Simulation summary

Formula	Space group	System	Functional	Remark	Result
Li₂Ba₂SbBi (11-20)	P-6m2	12.3 Å thick film	r²SCAN	-	ionization potential 3.38 eV
VPt4Pd2	C2/m	neutral V-on-Pd antisite, 28-atom cell, from the pure elements	MACE-MPA-0 (machine-learned potential)	-	defect formation energy -1.06 eV
Li₄SeO₅ (001)	C2/c	3.9 Å thick film	LDA	doubtful: it includes the strain energy of another functional's geometry	surface energy 0.96 J/m²
MoSeTe	Imm2	freestanding sheet, layer count 1	rVV10	-	energy of formation -0.28 eV per atom
LiBa3SrBi3O12	R-3m	-	PBEsol	-	volume 15.0 Å³ per atom
Ba₂PtCu (11-20)	R3m	8.9 Å thick film	PBEsol	-	work function 2.64 eV
MgCdIn4O8	C2/m	Ge substituting for In (6-fold site), 1 in 8	r²SCAN	-	substitution energy 0.92 eV
VRh₅	-	film, in (010) orientation,, about 11 Å thick, with ruthenium in place of the outermost rhodium	PBEsol	-	work function 4.82 eV
Sc₂IrBiO₈	Cmmm	neutral Bi(Sc) center, 24-atom supercell, elemental reference states	r2SCAN+D3(BJ)	not the ground state; doubtful: it includes the strain energy of another functional's geometry	defect formation energy 7.19 eV
Cu₆ZnGa	P-6m2	-	r2SCAN+D3(BJ)-ATM	-	density of states within about 0.4 eV of the Fermi level 0.278 states/eV per atom
half-Heusler MgNiSb	F-43m	In(Mg) center, 1/8 substitution	r²SCAN	-	substitution energy 0.54 eV
RbGaHf₂O₆	P4/mmm	-	PBEsol	-	computed widest gap near the Fermi level 1.649 eV; computed gap between filled and empty levels 1.649 eV
LiCl (lithium chloride)	P4₂/mnm	(001) surface, 11.8 Å thick film	HSE06	-	mean distance to the nearest neighbour 2.314 Å; distance between the film's outermost nuclei 9.884 Å; shortest distance between two atoms 2.291 Å
AcHO2	P21/m	(010) surface, 12.2 Å film	LDA	-	ionization potential 4.18 eV
CaTaPd₆	P4/mmm	neutral Hᵢ center, 32-atom supercell, elemental reference states	PET-MAD-S 1.6 (machine-learned potential)	-	defect formation energy 0.08 eV
MgGa2SiN4	I-42m	(100) surface, 9.1 Å film	PBEsol+D3(BJ)	-	ionization potential 5.76 eV